crystal & symmetry & case & method & remark & result & experiment \\
\hline
orthorhombic PbZnSSe & Amm2, #38 & - & DFT-LDA & - & ΔE_f -0.36 eV atom⁻¹ & - \\
Sc3InAl2N6 & C2 & - & r2SCAN meta-GGA & - & conduction-band effective mass 0.49 m_0 & - \\
tetragonal In2AlAs3 & I-4m2, #119 & - & LDA (VWN) & doubtful: the gap is so narrow that the bands may be crossed or inverted & calculated band-gap energy 0.08 eV & - \\
monoclinic SiP & C2/m, #12 & in the unit cell of GeP & rVV10 & - & bulk modulus K 29 GPa & - \\
Eu3Tl4Si6 & P-3m1 & - & PBE+U & - & magnetic moment 1.63 μB/atom & - \\
ordered W0.5Mo0.5O2 & - & 2D sheet & GGA-PBEsol & - & calculated minimum direct band gap 1.777 eV & - \\
SiPd & F-43m & - & GGA-PBEsol & - & ρ_calc 5.729 g/cm^3 & SiPd (MnP type, Pnma): density 7.62 g/cm³ (X-ray density) \\
tetragonal PbAu2O4 & I41/a, #88 & - & MACE-MPA-0 (machine-learned potential) & - & polycrystalline shear modulus in the Voigt-Reuss-Hill approximation 32.59 GPa; VRH Young's modulus 83.90 GPa; elastic stiffness coefficient c11 97.21 GPa; elastic stiffness coefficient c12 36.95 GPa; elastic stiffness coefficient c13 43.19 GPa; elastic stiffness coefficient c33 171.4 GPa & - \\